Calculations on V10Os [C2/m, No. 12] with DFT-r2SCAN yield a theoretical density of 7.975 g/cm^3, an average nearest-neighbor distance ⟨dNN⟩ of 2.540 angstrom, a unit-cell edge length a of 12.24 angstrom, a b of 4.241 angstrom, a unit-cell parameter c of 6.459 angstrom and a lattice angle β of the conventional cell of 119.7 degrees.
With DFT-PBEsol, we obtain for La2Cu2Au3 [C2/m, No. 12] a theoretical VBM–CBM gap of 0.0 eV.
Calculations on Au2CuSn [Fm-3m, No. 225] (at 2 GPa) with PET-OMat-S (machine-learned potential) yield a lowest zone-center optical phonon frequency (negative if imaginary) of 75.89 cm^-1.
With PET-OMat-S (machine-learned potential), we obtain for SrMg2Zn2 [I4/mmm, No. 139] (remark: without LO-TO splitting) an ω_max(Γ) of 237 cm^-1.
Calculations on TiNiSi-type MnCoSi (+1% uniaxial strain along [010]) with DFT-PBEsol yield a net magnetization of 1.1 Bohr magnetons per atom.
With r²SCAN-L, we obtain for MnFe2PtNi2 [C2/m] a density of states within about 0.2 eV of the Fermi energy of 0.671 states/eV per atom, a spin polarisation near the Fermi level of -42.17 % and a largest atomic spin magnetic moment of 3.420 μ_B.
With PBE0, we obtain for MgSnH6 [P312, No. 149] a theoretical lowest direct band-gap energy E_dir of 2.743 eV.
Calculations on Zn3Ge [Immm, No. 71] with vdW-DF (remark: doubtful: it includes the strain energy of another functional's geometry) yield an E_form of 0.2 eV per atom.
Calculations on CsNaMgCdBi2 [Pmm2, No. 25] with DFT-HSE06 yield an E_form of -0.4 eV per atom.
Calculations on Ir3PtPd3Al [C2/c, No. 15] with DFT-r2SCAN yield a lowest zone-center optical phonon frequency (negative if imaginary) of 62.06 cm^-1.
Calculations on LiGe2 [R-3m] with DFT-PBEsol yield a bulk modulus of 34 GPa.
With DFT-PBEsol, we obtain for CdMnSe2 [Cm, No. 8] (+1.6% biaxial strain in the (001) plane, other dimensions held) a largest atomic spin magnetic moment of 4.184 μ_B, an energy difference ΔE with respect to the unstrained lattice of 4.558 meV atom⁻¹ and a ⟨σ∥⟩ (tension positive) of 1.768 GPa.
With DFT-PBEsol, we obtain for Sr4CaSnS6 [C2/m, No. 12] a strong optical absorption onset E_onset at 10 μm⁻¹ of 2.964 eV, an optical reflectance for 589 nm light of 23.14 %, a real part of the complex refractive index at 589 nm of 2.854, an imaginary refractive index (589 nm) of 0.003, a real part of the complex refractive index at 193 nm of 1.877 and an imaginary refractive index (193 nm) of 1.542.
With GFN1-xTB (tight binding), we obtain for Pt7Pd [Fm-3m, No. 225] (+0.75% biaxial strain in the (001) plane) a volume of 17 Å³/atom.
With DFT-r2SCAN, we obtain for Fe3Al2Ge [P-3m1] (on the lattice of Fe3Al2Si) (remark: doubtful: the cells may be in different spin or electronic states, so their differences needn't come from the stated change) a net magnetization of 0.2 Bohr magnetons per atom.
Calculations on Cu4AgSn [C2/m] with DFT-r2SCAN yield a mean distance d_avg of the 12 nearest atoms from the Ag site of 2.737 angstrom.